crystal  system  theory  remark  result
O dangling bond (backed by two Hf) near the interface of amorphous HfO2 on monolayer WSe2  1.5 Å into the amorphous HfO2 from interface 1, total charge 0, reaction: O-H + H′2 → O-H′ + HH′  r²SCAN+rVV10 + transition-state theory with a kT/h prefactor  one path at one site in one model; not checked against measurements  log10 of the zero-point-corrected forward rate per second (at 125 °C) -32.3; log10 of the zero-point-corrected forward rate per second (at 400 °C) -13.6; log10 of the zero-point-corrected reverse rate per second (at 125 °C) -31.7; log10 of the zero-point-corrected reverse rate per second (at 400 °C) -13.2
O-vacancy defect near the interface of an amorphous SiO2 film on amorphous InGaZnO4 (model #2)  1.2 Å into the amorphous InGaZnO4 from interface 1, total charge +1, reaction: H in the O vacancy → the vacancy + H on a nearby anion  HSE06 + transition-state theory with a kT/h prefactor  one path at one site in one model; not checked against measurements  log10 of the zero-point-corrected forward rate per second (at 125 °C) -3.2; log10 of the zero-point-corrected forward rate per second (at 400 °C) 3.6
a Si dangling bond (backed by one Ge, one O and one Si) near the interface of HfO2/SiO2 on Si0.75Ge0.25(001) strained to Si  0.6 Å into the Si0.75Ge0.25 from interface 1, the upper (001) face of Si0.75Ge0.25 against SiO2, total charge 0, reaction: Si• + H2S → Si-SH + H  r²SCAN+rVV10 + transition-state theory with a kT/h prefactor  one path at one site in one model; the released atom ends up bonded, not free; more than one step, with one saddle converged; not checked against measurements  log10 of the zero-point-corrected forward rate per second (at 125 °C) 8.8; log10 of the zero-point-corrected forward rate per second (at 400 °C) 10.7; log10 of the zero-point-corrected reverse rate per second (at 125 °C) 7.9; log10 of the zero-point-corrected reverse rate per second (at 400 °C) 10.2
N dangling bond bonded to three Ga, close to the interface of Si3N4 on polar GaN faces  0.8 Å into the GaN from interface 2, the N face, (000-1), of GaN against Si3N4, total charge 0, reaction: N-H + H′2 → N-H′ + HH′  HISS + transition-state theory with a kT/h prefactor  one path at one site in one model; more than one step, with one saddle converged; not checked against measurements  log10 of the zero-point-corrected forward rate per second (at 125 °C) -12.9; log10 of the zero-point-corrected forward rate per second (at 400 °C) -2.1; log10 of the zero-point-corrected reverse rate per second (at 125 °C) -12.9; log10 of the zero-point-corrected reverse rate per second (at 400 °C) -2.1
near-interface As dangling-bond trap with Al, Ga and In back bonds (one of each) for Al2O3 on As-terminated In0.5Ga0.5As(001)  1.0 Å into the In0.5Ga0.5As from interface 2, the lower As-terminated (001) face of In0.5Ga0.5As against Al2O3, total charge +1, reaction: As-H + H in a bond of the channel → bare As + H2  HISS + transition-state theory with a kT/h prefactor  one path at one site in one model; the bonds that change differ from those named; more than one step, with one saddle converged; a lower spin state wasn't relaxed; not checked against measurements  log10 of the zero-point-corrected forward rate per second (at 125 °C) -17.9; log10 of the zero-point-corrected forward rate per second (at 400 °C) -5.1; log10 of the zero-point-corrected reverse rate per second (at 125 °C) 1.8; log10 of the zero-point-corrected reverse rate per second (at 400 °C) 6.6
host O atom near the interface of a-Al2O3 on a-In3GaZn2O8  0.4 Å into the amorphous Al2O3 from interface 2, total charge +1, reaction: O-H → H on another O, sought towards the channel's middle  HSE06 + transition-state theory with a kT/h prefactor  one path at one site in one model; not checked against measurements  log10 of the zero-point-corrected forward rate per second (at 125 °C) 7.4; log10 of the zero-point-corrected forward rate per second (at 400 °C) 9.9; log10 of the zero-point-corrected reverse rate per second (at 125 °C) 0.8; log10 of the zero-point-corrected reverse rate per second (at 400 °C) 6.0
vacant O site near the interface of (001)-oriented monoclinic HfO2 on amorphous SiO2  6.0 Å into the amorphous SiO2 from interface 1, total charge 0, reaction: Si-Si + H2O → Si-OH + H-Si  HSE06 + transition-state theory with a kT/h prefactor  one path at one site in one model; may include a change elsewhere in the stack; not checked against measurements  log10 of the zero-point-corrected forward rate per second (at 125 °C) -9.1; log10 of the zero-point-corrected forward rate per second (at 400 °C) 0.1; log10 of the zero-point-corrected reverse rate per second (at 125 °C) -16.7; log10 of the zero-point-corrected reverse rate per second (at 400 °C) -4.3
O-vacancy defect near the interface between GeO2 and Ge(001)  0.6 Å into the amorphous GeO2 from interface 1, total charge +1, reaction: among the atoms of Ge-H-Ge, a step that breaks Ge-H and forms Ge-Ge and O-H  HSE06 + transition-state theory with a kT/h prefactor  one path at one site in one model; a more direct path may be much lower; an end point may not be fully relaxed; may include a change elsewhere in the stack; more than one step, with one saddle converged; not checked against measurements  log10 of the zero-point-corrected forward rate per second (at 125 °C) -3.4; log10 of the zero-point-corrected forward rate per second (at 400 °C) 3.5
carbon dangling bond back-bonded to three silicon atoms near the interface of SiO2 with the (1-100) face of 4H-SiC  0.2 Å into the 4H-SiC from interface 1, total charge 0, reaction: C• + H2 → C-H + H  r²SCAN+rVV10 + transition-state theory with a kT/h prefactor  one path at one site in one model; the same calculation in HSE06 missed its lab check  log10 of the zero-point-corrected forward rate per second (at 125 °C) 7.6; log10 of the zero-point-corrected forward rate per second (at 400 °C) 10.0; log10 of the zero-point-corrected reverse rate per second (at 125 °C) 8.7; log10 of the zero-point-corrected reverse rate per second (at 400 °C) 10.6
Si dangling bond with two Si and one O back bonds near the interface of Si(001) with a HfO2/SiO2 stack  0.6 Å into the Si from interface 1, the upper (001) face of Si against SiO2, total charge 0, reaction: Si• + HF → Si-F + H  HSE06 + transition-state theory with a kT/h prefactor  one path at one site in one model; the molecule starts bonded to another atom; the released atom ends up bonded, not free; not checked against measurements  log10 of the zero-point-corrected forward rate per second (at 125 °C) -7.8; log10 of the zero-point-corrected forward rate per second (at 400 °C) 0.9
an O vacancy near the interface of orthorhombic Hf0.5Zr0.5O2(100) on amorphous SiO2  1.8 Å into the orthorhombic Hf0.5Zr0.5O2 from interface 1, total charge 0, reaction: the O vacancy + H2 → 2 H on its cations  HSE06 + transition-state theory with a kT/h prefactor  one path at one site in one model; an end point may not be fully relaxed; more than one step, with one saddle converged; not checked against measurements  log10 of the zero-point-corrected forward rate per second (at 125 °C) 6.7; log10 of the zero-point-corrected forward rate per second (at 400 °C) 9.5
•N≡Ga3 center near the interface of Al2O3 on GaN(0001)  1.1 Å into the GaN from interface 2, the N face, (000-1), of GaN against Al2O3, total charge 0, reaction: N-H + H′2 → N-H′ + HH′  r²SCAN+rVV10 + transition-state theory with a kT/h prefactor  one path at one site in one model; not checked against measurements  log10 of the zero-point-corrected forward rate per second (at 125 °C) -8.8; log10 of the zero-point-corrected forward rate per second (at 400 °C) 0.3; log10 of the zero-point-corrected reverse rate per second (at 125 °C) -8.8; log10 of the zero-point-corrected reverse rate per second (at 400 °C) 0.3
oxygen vacancy near the a-Al2O3/a-SiO2 interface  0.9 Å into the amorphous SiO2 from interface 1, total charge 0, reaction: Si-Si + H2 → Si-H + H-Si  r²SCAN+rVV10 + transition-state theory with a kT/h prefactor  one path at one site in one model; not checked against measurements  log10 of the zero-point-corrected forward rate per second (at 125 °C) -21.5; log10 of the zero-point-corrected forward rate per second (at 400 °C) -7.2; log10 of the zero-point-corrected reverse rate per second (at 125 °C) -8.2; log10 of the zero-point-corrected reverse rate per second (at 400 °C) 0.7
N DB (backed by 2 Si) near the Si(001)/nitrided SiO2 interface  1.9 Å into the amorphous SiO2 from interface 2, total charge 0, reaction: N-H → bare N + H in a nearby bond  HSE06 + transition-state theory with a kT/h prefactor  one path at one site in one model; not checked against measurements  log10 of the zero-point-corrected forward rate per second (at 125 °C) -32.6; log10 of the zero-point-corrected forward rate per second (at 400 °C) -13.8; log10 of the zero-point-corrected reverse rate per second (at 125 °C) 3.9; log10 of the zero-point-corrected reverse rate per second (at 400 °C) 7.8
oxygen vacancy near the a-HfO2/a-Al2O3 interface  0.1 Å into the amorphous Al2O3 from interface 1, total charge +1, reaction: H in the O vacancy → the vacancy + H on a nearby anion  HSE06 + transition-state theory with a kT/h prefactor  one path at one site in one model; not checked against measurements  log10 of the zero-point-corrected forward rate per second (at 125 °C) -12.6; log10 of the zero-point-corrected forward rate per second (at 400 °C) -2.0
threefold-coordinated Ga with a dangling bond, bonded to two As and one O, near the interface of Al2O3 on the Ga-terminated GaAs(001) surface  0.5 Å into the GaAs from interface 2, the lower cation-terminated (001) face of GaAs against Al2O3, total charge 0, reaction: Ga• + H2 → Ga-H + H  HSE06 + transition-state theory with a kT/h prefactor  one path at one site in one model; the released atom ends up bonded, not free; not checked against measurements  log10 of the zero-point-corrected forward rate per second (at 125 °C) 6.4; log10 of the zero-point-corrected forward rate per second (at 400 °C) 9.3; log10 of the zero-point-corrected reverse rate per second (at 125 °C) 7.1; log10 of the zero-point-corrected reverse rate per second (at 400 °C) 9.7
SiO2 layer on Si0.75Ge0.25(001) strained to match silicon in-plane  Si dangling bond (backed by two Si and one Ge, a model of the Pb1 centre) near the interface, 1.0 Å into the Si0.75Ge0.25 from interface 1, total charge 0, reaction: Si• + H2O → Si-OH + H  LC-ωPBE + transition-state theory with a kT/h prefactor  one path at one site in one model; the released atom ends up bonded, not free; not checked against measurements  log10 of the zero-point-corrected forward rate per second (at 125 °C) -10.7; log10 of the zero-point-corrected forward rate per second (at 400 °C) -0.8; log10 of the zero-point-corrected reverse rate per second (at 125 °C) -12.1; log10 of the zero-point-corrected reverse rate per second (at 400 °C) -1.6
regular network Al-O bond near the interface of a-InGaZn4O7 with an a-Al2O3 overlayer  1.3 Å into the amorphous Al2O3 from interface 2, total charge 0, reaction: Al-O + H2 → Al-H + H-O  r²SCAN+rVV10 + transition-state theory with a kT/h prefactor  one path at one site in one model; more than one step, with one saddle converged; not checked against measurements  log10 of the zero-point-corrected forward rate per second (at 125 °C) -20.6; log10 of the zero-point-corrected forward rate per second (at 400 °C) -6.7; log10 of the zero-point-corrected reverse rate per second (at 125 °C) 6.7; log10 of the zero-point-corrected reverse rate per second (at 400 °C) 9.4
a regular O atom near the interface of amorphous HfO2 on amorphous InGa3Zn2O8  2.0 Å into the amorphous HfO2 from interface 1, total charge +1, reaction: O-H → H on another O, sought towards the channel's middle  r²SCAN + transition-state theory with a kT/h prefactor  one path at one site in one model; the reactants have a lower arrangement; not checked against measurements  log10 of the zero-point-corrected forward rate per second (at 125 °C) 9.6; log10 of the zero-point-corrected forward rate per second (at 400 °C) 11.2
•N≡Ga3 center near the interface of Al2O3 on Al0.25Ga0.75N(0001)  1.0 Å into the Al0.25Ga0.75N from interface 2, the N face, (000-1), of Al0.25Ga0.75N against Al2O3, total charge +1, reaction: among the atoms of N-H + H on an anion, a step that breaks N-H and O-H and forms N-H and O-H  HSE06 + transition-state theory with a kT/h prefactor  one path at one site in one model; a more direct path may be much lower; a higher saddle may be missing; more than one step, with one saddle converged; not checked against measurements  log10 of the zero-point-corrected forward rate per second (at 125 °C) -14.8; log10 of the zero-point-corrected forward rate per second (at 400 °C) -3.3; log10 of the zero-point-corrected reverse rate per second (at 125 °C) -14.8; log10 of the zero-point-corrected reverse rate per second (at 400 °C) -3.3
ordinary bond between two Si atoms near the boundary between SiO2 and Si0.5Ge0.5(001) epitaxially strained to Si  1.6 Å into the Si0.5Ge0.5 from interface 1, total charge 0, reaction: among the atoms of Si-Si + H2O, a step that breaks Si-Si and O-H and forms Si-O, Si-H and Si-O  HSE06 + transition-state theory with a kT/h prefactor  one path at one site in one model; a more direct path may be much lower; not checked against measurements  log10 of the zero-point-corrected forward rate per second (at 125 °C) -17.1; log10 of the zero-point-corrected forward rate per second (at 400 °C) -4.6; log10 of the zero-point-corrected reverse rate per second (at 125 °C) -14.3; log10 of the zero-point-corrected reverse rate per second (at 400 °C) -2.9
unsaturated Si bond on an Si atom bonded to one Ge, one O and one Si near the interface of HfO2/SiO2 on Si0.5Ge0.5(001) with the in-plane lattice constant of Si  0.7 Å into the Si0.5Ge0.5 from interface 1, the upper (001) face of Si0.5Ge0.5 against SiO2, total charge 0, reaction: Si• + H2O → Si-OH + H  RPBE + transition-state theory with a kT/h prefactor  one path at one site in one model; the released atom ends up bonded, not free; not checked against measurements  log10 of the zero-point-corrected forward rate per second (at 125 °C) -9.6; log10 of the zero-point-corrected forward rate per second (at 400 °C) -0.2
a Si dangling bond (backed by two Si and one O) near the interface of Al2O3 on Si(001)  0.6 Å into the Si from interface 2, the lower (001) face of Si against Al2O3, total charge 0, reaction: Si• + H2 → Si-H + H  RPBE + transition-state theory with a kT/h prefactor  one path at one site in one model; the released atom ends up bonded, not free; the same calculation in HSE06 missed its lab check  log10 of the zero-point-corrected forward rate per second (at 125 °C) 4.9; log10 of the zero-point-corrected forward rate per second (at 400 °C) 8.4
an N dangling bond (backed by two Si) near the interface of Si3N4 on Si(001)  3.3 Å into the amorphous Si3N4 from interface 1, total charge 0, reaction: N-H + H′2 → N-H′ + HH′  r²SCAN+rVV10 + transition-state theory with a kT/h prefactor  one path at one site in one model; not checked against measurements  log10 of the zero-point-corrected forward rate per second (at 125 °C) -22.0; log10 of the zero-point-corrected forward rate per second (at 400 °C) -7.5; log10 of the zero-point-corrected reverse rate per second (at 125 °C) -26.2; log10 of the zero-point-corrected reverse rate per second (at 400 °C) -10.0